Simulation summary

Q: What does GLLB-SC give for monoclinic Ga2Al3Sb5 in Cm, no. 8 ((001) in-plane biaxial strain of -1.5%)?
A: The calculated band gap is 1.30 eV.

Task: estimate the DFT-PBE result for orthorhombic La3Ni3Zn in Cmcm, no. 63.
Answer: net magnetic moment μ 0.00 μB/atom

Task: estimate the DFT-PBE result for monoclinic Ni4Hg3Sn3 in P2/m, no. 10 ((001) in-plane biaxial strain of -1.5%).
Answer: unit-cell parameter a 5.297 Å, lattice parameter b 4.383 Å, cell parameter along the c axis 7.873 Å, density ρ 10.84 g/cc, nearest-neighbor distance averaged over all atoms 2.631 Å and smallest first-neighbour distance of nickel 2.620 Å

Q: What does DFT-PBEsol give for LiAgF2 in R-3m?
A: The average volume per atom is 11.7 Å3/atom.

Q: What does DFT-PBE give for tetragonal CaPbAl4Te8 in P422, no. 89?
A: The electron effective mass is 0.25 mₑ.

Q: What does r²SCAN+D3(BJ) give for BaLi2S2 in P-3m1?
A: The calculated band gap is 3.10 eV.

Q: What does DFT (LDA) give for cubic mercurous iodide (HgI) in F-43m, no. 216 (remark: doubtful: it includes the strain energy of another functional's geometry)?
A: The energy relative to the I4/mmm phase is 355.5 meV per atom.

Q: What does DFT-PBEsol give for hexagonal BaAu2 in P6/mmm, no. 191?
A: The softest optical mode frequency at q = 0 (negative if unstable) is 50.09 cm-1.